DFT results

DFT (r2SCAN) run on Rb2GeF4Br2 (space group I4/mmm, #139), +2.25% isotropic strain within the (100) plane finished: energy relative to the unstrained cell = 2.519 meV/atom, mean in-plane stress, positive in tension = 0.682 GPa
DFT (r2SCAN) run on dolomite CaMgC2O6 (space group R-3), +1% uniaxial strain along [0001] finished: energy relative to the unstrained cell = 0.177 meV/atom, uniaxial stress, positive in tension = 0.888 GPa
DFT (LDA) run on BaHfV2O8 (space group P-3m1, #164), +1% isotropic strain within the (10-10) plane finished: energy relative to the unstrained cell = 1.057 meV/atom, mean in-plane stress, positive in tension = 1.039 GPa
DFT (PBEsol) run on CdAlSiN3 (space group P21, #4), -3% isotropic strain within the (100) plane finished: energy relative to the unstrained cell = 23.10 meV/atom, mean in-plane stress, positive in tension = -10.90 GPa
r2SCAN+D3(BJ)-ATM run on Ag2HgGeSe2Te2 (space group Fmm2, #42), uniaxial strain ε = +3% along [100] finished: energy relative to the unstrained cell = 2.247 meV/atom, uniaxial stress, positive in tension = 0.793 GPa
rSCAN run on MgO (space group Fm-3m, #225), uniaxially strained by +2.25% along [111], zero transverse strain finished: energy relative to the unstrained cell = 5.220 meV/atom, uniaxial stress, positive in tension = 8.197 GPa
PET-OMat-S (machine-learned potential) run on Mg4ZnS3Se2 (space group R3m), +1% biaxial strain in the (0001) plane, other dimensions held finished: energy relative to the unstrained cell = 1.796 meV/atom, mean in-plane stress, positive in tension = 1.179 GPa
rev-vdW-DF2 run on 1T-HfS2 (space group P-3m1, #164), uniaxial strain ε = +3% along [1-100] finished: energy relative to the unstrained cell = 7.888 meV/atom, uniaxial stress, positive in tension = 3.877 GPa
SevenNet-0 (machine-learned potential) run on NiAuSn (space group I4/mmm, #139), uniaxial strain ε = +1.5% along [100] finished: energy relative to the unstrained cell = 1.133 meV/atom, uniaxial stress, positive in tension = 1.364 GPa
DFT (PBEsol) run on ScInN2 (space group P3m1, #156), uniaxial strain ε = -4.5% along [1-100] finished: energy relative to the unstrained cell = 12.60 meV/atom, uniaxial stress, positive in tension = -5.709 GPa
DFT (LDA) run on AgHg2InSe4 (space group I-42m, #121), -1% isotropic strain within the (001) plane finished: energy relative to the unstrained cell = 0.772 meV/atom, mean in-plane stress, positive in tension = -0.411 GPa
optB88-vdW run on Ge2Si (space group Imm2), -1.5% uniaxial strain along [001] finished: energy relative to the unstrained cell = 1.526 meV/atom, uniaxial stress, positive in tension = -1.402 GPa
DFT (PBEsol) run on Al2B3N5 (space group R3m, #160), -2.25% (0001) biaxial strain, out-of-plane dimension fixed finished: energy relative to the unstrained cell = 17.32 meV/atom, mean in-plane stress, positive in tension = -16.91 GPa
DFT (r2SCAN) run on Y2SSe2 (space group Immm, #71), -3% isotropic strain within the (100) plane finished: energy relative to the unstrained cell = 21.93 meV/atom, mean in-plane stress, positive in tension = -4.429 GPa
DFT (r2SCAN) run on Ba2AlNbO6 (space group Fm-3m, #225), uniaxially strained by +2.4% along [111], zero transverse strain finished: energy relative to the unstrained cell = 7.793 meV/atom, uniaxial stress, positive in tension = 8.018 GPa
DFT (PBEsol) run on monoclinic ZrMo2O8 (space group C2/c, #15), uniaxially strained by +2% along [100], zero transverse strain finished: energy relative to the unstrained cell = 2.966 meV/atom, uniaxial stress, positive in tension = 3.610 GPa